DFT results

Formula  Space group  Case  Theory  Remark  Result
In2ScAlO6  Cm  -3% uniaxial strain along [100], other dimensions held  DFT-PBE  -  ΔE vs. the undeformed cell 8.118 meV per atom; longitudinal stress in uniaxial tension (+) or compression (−) -6.858 GPa
Y2GaVO7  Cm  -2.25% uniaxial strain along [010], other dimensions held  DFT-PBEsol  -  ΔE vs. the undeformed cell 3.785 meV per atom; longitudinal stress in uniaxial tension (+) or compression (−) -3.387 GPa
NiAs-type MoN  P63/mmc  +3% uniaxial strain along [1-100]  MACE-MPA-0 (machine-learned potential)  -  ΔE vs. the undeformed cell 13.26 meV per atom; longitudinal stress in uniaxial tension (+) or compression (−) 13.72 GPa
hexagonal MoCo9  P-6m2, no. 187  +1.6% biaxial strain parallel to (0001)  EAM (force field)  -  ΔE vs. the undeformed cell 5.416 meV per atom; average in-plane stress (tensile positive) 4.455 GPa
rock-salt lead selenide  Fm-3m, no. 225  ε = +1.6% along [110], all other strain components zero  DFT-PBEsol  -  ΔE vs. the undeformed cell 1.988 meV per atom; longitudinal stress in uniaxial tension (+) or compression (−) 1.419 GPa
rhombohedral ordered Ga0.5Al0.5P  R3m, no. 160  -4.5% biaxial strain parallel to (0001)  SevenNet-0 (machine-learned potential)  -  ΔE vs. the undeformed cell 42.03 meV per atom; average in-plane stress (tensile positive) -7.452 GPa
vanadium pentoxide  -  2D sheet, -0.75% in-plane biaxial strain  PET-OMAD-S (machine-learned potential)  -  ΔE vs. the undeformed cell 0.960 meV per atom; avg. in-plane σ_2D (tension > 0) -1.274 N/m
rhombohedral ordered Sc0.4In0.2Al0.4N  R-3m, no. 166  +4.5% biaxial strain parallel to (0001)  PET-MAD-S 1.6 (machine-learned potential)  -  ΔE vs. the undeformed cell 63.68 meV per atom; average in-plane stress (tensile positive) 20.33 GPa
rhombohedral ordered In0.25Ga0.25Al0.5P  R3m, no. 160  ε = +1.5% along [0001], all other strain components zero  PET-OMat-S+D3(BJ) (machine-learned potential)  -  ΔE vs. the undeformed cell 2.286 meV per atom; longitudinal stress in uniaxial tension (+) or compression (−) 2.303 GPa
orthorhombic ordered W0.75Mo0.25Se2  Pmm2, no. 25  +3% biaxial strain parallel to (010)  PET-OMAD-S+D3(BJ) (machine-learned potential)  -  ΔE vs. the undeformed cell 25.13 meV per atom; average in-plane stress (tensile positive) 6.807 GPa
cubic HfPtSi  F-43m, no. 216  [001] axis strained uniaxially by +1%  LAK  -  ΔE vs. the undeformed cell 0.853 meV per atom; longitudinal stress in uniaxial tension (+) or compression (−) 1.467 GPa
cubic CoNi3Si8  Pm-3m, no. 221  under +6.75% shear between [001] and [110]  SevenNet-0 (machine-learned potential)  -  ΔE vs. the undeformed cell 5.880 meV per atom; shear stress 2.219 GPa
A15 triniobium aluminide  Pm-3n, no. 223  biaxially strained by +1% in the (110) plane, cell otherwise fixed  PET-OMat-S (machine-learned potential)  -  ΔE vs. the undeformed cell 3.172 meV per atom; average in-plane stress (tensile positive) 2.784 GPa
YSc4N5  Immm  +1.6% biaxial strain in the (001) plane  DFT (r2SCAN)  -  ΔE vs. the undeformed cell 8.309 meV per atom; average in-plane stress (tensile positive) 6.994 GPa
monoclinic IrNi7Ge2Si6  Pm, no. 6  biaxially strained by +3% in the (001) plane, cell otherwise fixed  MACE-MPA-0 (machine-learned potential)  -  ΔE vs. the undeformed cell 23.80 meV per atom; average in-plane stress (tensile positive) 9.189 GPa
NaGe5  P-421m  -2% uniaxial strain along [110]  DFT-PBEsol  doubtful  ΔE vs. the undeformed cell 3.691 meV per atom